First-principles data

With LAK on r2SCAN geometries, we obtain for an O atom (bonded to 2 In and 2 Zn at 2.04 to 2.18 Å) in amorphous In-Ga-Zn oxide (In:Ga:Zn = 4:2:3) (defect-free, quenched sample 5) (remark: such values missed their lab check; a learned potential made the glass) a ¹⁷O C_Q of 2.35 MHz.

Calculations on BH2Cl/Rh(111) with detailed balance with unit sticking on RPBE//rev-vdW-DF2 (remark: the same calculation in rev-vdW-DF2 missed its lab check on binding energies; some starts fell apart, so it may be short-lived) yield a desorption rate constant at 200 °C, log10(k/s⁻¹) of 1.2, a desorption rate constant at 300 °C, log10(k/s⁻¹) of 3.9 and a desorption rate constant at 400 °C, log10(k/s⁻¹) of 5.7.

With HSE06 hybrid DFT, we obtain for N on O's site in amorphous In2O3 (at an O site originally bonded to In at 2.17 Å, In at 2.18 Å, In at 2.29 Å, In at 2.37 Å, Fermi level at the conduction band minimum, against ½N2 and ½O2) (remark: a learned potential made the glass; not checked against measurements, and a related check on crystals missed; one site in one model) a defect formation energy, q = +1 of 4.40 eV and a defect formation energy, q = -1 of 4.80 eV.

With transition-state theory with Eckart tunneling on PW6B95-D3(BJ)//ωB97X-D3(BJ), we obtain for the gas-phase oxidative addition MoCp2 + SiH4 → MoH(SiH3)Cp2 (remark: the same calculation in ωB97M-V missed its lab check on rates; spin-contaminated; needs a change of spin, so may be far slower; may be far slower at low pressure) a log10(k_∞/cm³ molecule⁻¹ s⁻¹) at 100 °C on the singlet surface of -17.3, a log10(k_∞/cm³ molecule⁻¹ s⁻¹) at 200 °C on the singlet surface of -16.4, a log10(k_∞/cm³ molecule⁻¹ s⁻¹) at 300 °C on the singlet surface of -15.7 and a log10(k_∞/cm³ molecule⁻¹ s⁻¹) at 400 °C on the singlet surface of -15.3.

With HSE06 hybrid DFT, we obtain for Si-site Pt in 4H-SiC (P6_3mc, hexagonal) (at a hexagonal (h) Si lattice site, total spin moment 0 μB in the +2 charge state and 1 μB in the +1 charge state) (remark: such energies were too low in their lab check) a vertical luminescence energy for conduction-band electron capture, initial defect charge +2 of 2.26 eV, an optical ionization energy (vertical) for electron detrapping from charge +1 of 2.85 eV, a photon energy of vertical emission on hole capture at charge +1, if radiative of 0.29 eV and an E_opt (vertical), hole photoionization to the valence band from charge +2 of 0.88 eV.

With B3LYP-D4/C-PCM, we obtain for the second intermediate in the aqueous cleavage of the Si-O bond of Si(CH(CH3)2)(OH)2-OSiH3 (a cluster model of a low-k film or a silane's monolayer) by HF with H3O⁺ (3 further explicit waters, etchant at 1 mol/L, its parts already together, associative path; at this point: adduct) a length of the Si–O bond to the leaving group of 2.009 Å, a new Si–F bond length of 1.681 Å and an angle between the newly formed bond and the leaving-group bond of 170 degrees.

Calculations on the Sc-Au-Sn compound Sc2Au2Sn (P4/mbm, tetragonal) (cell and coordinates from the r²SCAN meta-GGA) with LAK yield an average carrier speed at the Fermi level of 6.70 ×10⁵ m/s.

With HSE06 hybrid DFT, we obtain for near-interfacial V_O defect containing 2 added H atoms, a-Al2O3 on a-In3GaZn2O8 (0.4 Å into the a-In3GaZn2O8 from interface 1) (remark: one site in one model; one charge is only metastable; the glass itself may hold the carrier; this method missed its lab check) a thermodynamic transition level ε(+2/0) relative to the valence band maximum of amorphous In3GaZn2O8 of 3.03 eV.